DFT results

Formula & Case & Theory & Remark & Result \\
\hline
Ga2O3 in the amorphous phase & Ga atom (bonded to 5 O; 3.95 Å from the defect) at interstitial H (charge -1; as a hydroxyl; nearest metals Ga at 2.4 Å, Ga at 2.7 Å, Ga at 2.8 Å, Ga at 2.9 Å and Ga at 3.1 Å) & LAK on r2SCAN geometries & such values missed their lab check; a learned potential made the glass; metals trap two of the electrons, and in HSE06 such forms are almost never as stable as charge +1 & ⁷¹Ga quadrupolar coupling constant C_Q -16.9 MHz \\
amorphous indium gallium oxide with an atomic In:Ga ratio of 1:5 & Ga atom (bonded to 5 O at 1.82 to 2.13 Å), non-defective cell, melt-quench realization 1 & r2SCAN & such values missed their lab check; a learned potential made the glass & ⁷¹Ga quadrupolar coupling constant C_Q 13.4 MHz; EFG asymmetry parameter η 0.81 \\
amorphous InGaZnO_x (In/Ga/Zn molar ratio 3/1/1) & Ga atom (neighbours O at 1.87, 1.90, 1.91 and 2.18 Å; H at 1.63 Å; nearest metal Zn at 2.98 Å; 1.63 Å from the defect) at an O vacancy holding one H (charge -1; as H on metal; the missing O was bonded to 3 In and 1 Ga; nearest metals Ga at 1.7 Å, In at 2.4 Å, In at 2.6 Å, In at 2.9 Å and In at 3.4 Å) & LAK on r2SCAN geometries & such values missed their lab check; a learned potential made the glass; it may ionize in a larger cell; metals trap two of the electrons, and in HSE06 such forms are almost never as stable as charge +1; includes a lasting rearrangement of the glass & ⁷¹Ga quadrupolar coupling constant C_Q -12.9 MHz; EFG asymmetry parameter η 0.08 \\
amorphous InGaZnO4 of low density (5.24 g/cm³) & Ga atom (neighbours O at 1.81, 1.83 and 1.83 Å; H at 1.64 Å; nearest metal Zn at 2.68 Å; 1.64 Å from the defect) at an O vacancy holding one H (charge +1; as H on metal; the missing O was bonded to 2 Ga and 1 Zn; nearest metals Ga at 1.8 Å, Ga at 1.9 Å, Zn at 2.6 Å, Zn at 3.0 Å and Zn at 3.2 Å) & r2SCAN & such values missed their lab check; a learned potential made the glass; the sign means little, as η is near 1 & ⁷¹Ga quadrupolar coupling constant C_Q -4.9 MHz; EFG asymmetry parameter η 0.96 \\
amorphous Ga-Zn oxide (Ga:Zn = 5:1) & Ga atom (bonded to 5 O; 3.11 Å from the defect) at an O vacancy holding one H (charge +1; as H on metal; the missing O was bonded to 3 Ga; nearest metals Ga at 2.0 Å, Ga at 2.4 Å, Ga at 2.5 Å, Ga at 3.1 Å and Zn at 3.5 Å) & HSE06 on r2SCAN geometries & such values missed their lab check; a learned potential made the glass & ⁷¹Ga quadrupolar coupling constant C_Q -21.1 MHz \\
amorphous InGaZnO_x (In/Ga/Zn molar ratio 2/2/1) & Ga atom (bonded to 4 O; 2.59 Å from the defect) at interstitial H (charge +1; as a hydroxyl; nearest metals Ga at 2.3 Å, Ga at 2.4 Å, Ga at 2.6 Å, Zn at 2.7 Å and In at 2.7 Å) & HSE06 on r2SCAN geometries & such values missed their lab check; a learned potential made the glass & ⁷¹Ga quadrupolar coupling constant C_Q -15.7 MHz \\
amorphous InGaZnO_x (In/Ga/Zn molar ratio 3/2/1) & Ga atom (bonded to 4 O at 1.84 to 1.89 Å), non-defective cell, melt-quench realization 1 & HSE06 on r2SCAN geometries & such values missed their lab check; a learned potential made the glass & ⁷¹Ga quadrupolar coupling constant C_Q 20.4 MHz \\
amorphous Ga-Zn oxide (Ga:Zn = 1:1) & Ga atom (bonded to 4 O; 3.28 Å from the defect) at interstitial H (charge -1; as H on metal; nearest metals Zn at 1.7 Å, Zn at 1.9 Å, Ga at 2.4 Å, Ga at 3.2 Å and Zn at 3.3 Å) & LAK on r2SCAN geometries & such values missed their lab check; a learned potential made the glass; usually not the lowest form at this charge & ⁷¹Ga quadrupolar coupling constant C_Q 17.6 MHz \\
amorphous InGaZnO_x (In/Ga/Zn molar ratio 1/3/6) & Ga atom (bonded to 4 O at 1.79 to 1.88 Å), non-defective cell, melt-quench realization 2 & r2SCAN with semicore states & such values missed their lab check; a learned potential made the glass; the sign means little, as η is near 1 & ⁷¹Ga quadrupolar coupling constant C_Q -14.4 MHz \\
amorphous In-Ga-Zn oxide (In:Ga:Zn = 1:3:2) & Ga atom (bonded to 4 O at 1.83 to 1.91 Å), defect-free, quenched sample 1 & LAK on r2SCAN geometries & such values missed their lab check; a learned potential made the glass & ⁷¹Ga quadrupolar coupling constant C_Q -15.4 MHz \\
amorphous InGaZnO_x (In/Ga/Zn molar ratio 1/4/1) & Ga atom (bonded to 4 O at 1.80 to 2.00 Å), non-defective cell, melt-quench realization 2 & LAK on r2SCAN geometries & such values missed their lab check; a learned potential made the glass; the sign means little, as η is near 1 & ⁷¹Ga quadrupolar coupling constant C_Q -25.6 MHz \\
amorphous In-Ga oxide (In:Ga = 2:1) & Ga atom (bonded to 5 O; 3.67 Å from the defect) at an O vacancy holding one H (charge +1; as H on metal; the missing O was bonded to 3 In and 1 Ga; nearest metals In at 2.1 Å, Ga at 2.1 Å, In at 2.4 Å, In at 2.6 Å and In at 3.3 Å) & HSE06 on r2SCAN geometries & such values missed their lab check; a learned potential made the glass & ⁷¹Ga quadrupolar coupling constant C_Q -14.5 MHz \\
amorphous Ga-Zn oxide (Ga:Zn = 2:1) & Ga atom (bonded to 4 O; 3.25 Å from the defect) at interstitial H (charge -1; as a hydroxyl; nearest metals Zn at 2.6 Å, Zn at 2.6 Å, Zn at 2.6 Å, Zn at 2.7 Å and Zn at 2.7 Å) & r2SCAN & such values missed their lab check; a learned potential made the glass; metals trap two of the electrons, and in HSE06 such forms are almost never as stable as charge +1; includes a lasting rearrangement of the glass & ⁷¹Ga quadrupolar coupling constant C_Q 15.8 MHz; EFG asymmetry parameter η 0.28 \\
amorphous In-Ga-Zn oxide (In:Ga:Zn = 3:1:2) & Ga atom (bonded to 4 O; 2.84 Å from the defect) at an O vacancy holding one H (charge +1; as H on metal; the missing O was bonded to 3 In and 1 Ga; nearest metals In at 2.0 Å, In at 2.2 Å, In at 2.3 Å, Ga at 2.8 Å and Zn at 3.2 Å) & HSE06 on r2SCAN geometries & such values missed their lab check; a learned potential made the glass & ⁷¹Ga quadrupolar coupling constant C_Q 28.4 MHz \\
amorphous Ga-Zn oxide (Ga:Zn = 1:2) & Ga atom (bonded to 4 O at 1.81 to 1.88 Å) (the lower in coupling of 2 such), defect-free, quenched sample 1 & r2SCAN & such values missed their lab check; a learned potential made the glass & ⁷¹Ga quadrupolar coupling constant C_Q 11.3 MHz; EFG asymmetry parameter η 0.65 \\
amorphous In-Ga-Zn oxide (In:Ga:Zn = 2:1:1) & Ga atom (bonded to 4 O at 1.83 to 1.89 Å) (the 3rd highest in coupling of 3 such), defect-free, quenched sample 6 & LAK on r2SCAN geometries & such values missed their lab check; a learned potential made the glass & ⁷¹Ga quadrupolar coupling constant C_Q 9.8 MHz \\